## RbKTcCl6 (space group P-31c)
r²SCAN+rVV10 results
cell volume per atom: 31.1 Å³ per atom